Simulation summary

At the HSE06@PBE level, MoWO6 [Amm2] shows a theoretical lowest direct bandgap of 3.026 eV.

At the r2SCANh level, Zn2Hg2S3Se [#156] shows a theoretical lowest direct bandgap of 0.702 eV.